At the DFT-r2SCAN level, WB4 [Immm, no. 71] shows a formation energy from the elements of -0.12 eV/atom.

According to SevenNet-l3i5 (machine-learned potential), Ta7CrN8 [P-3m1, no. 164] has a formation energy from the elements of -0.85 eV/atom.

At the DFT-PBEsol level, Pb2HfNbO6 [P4/mmm, no. 123] (+2.4% biaxial (110) strain at constant perpendicular cell length) shows an average nearest-neighbor distance of 2.221 angstrom, a min. Nb–1NN distance of 2.052 angstrom and a distance from niobium to the furthest atom in its first coordination sphere of 2.060 angstrom.

According to CHGNet 0.3.0 (machine-learned potential), a 2D form of Ti3SnSe8 (in-plane strain: -2%, biaxial) has a strain-induced change in total energy of 1.974 meV/atom and an average in-plane stress (tensile positive) of -0.439 N/m.

At the DFT-r2SCAN level, TaRhRu2 [P4/mmm, no. 123] (remark: doubtful: it includes the strain energy of another functional's geometry) shows a formation energy from the elements of -0.35 eV/atom.

At the DFT-PBE level, InS [Pnnm] (+3.6% biaxial strain in the (100) plane) shows a hole eff. mass (directional harmonic avg.) of 0.519 m_0, a strain-induced change in total energy of 10.79 meV/atom and a mean biaxial stress (tension positive) of 1.880 GPa.

At the PET-MAD-S 1.6+D3(BJ) (machine-learned potential) level, BaSr3F8 [R-3m, no. 166] (biaxially strained by -1% in the (0001) plane) shows a mean atomic volume of 16.7 Å³ per atom.

At the r2SCAN+rVV10 level, InGa3Se4 [P3m1, no. 156] shows a calculated band gap of 1.03 eV.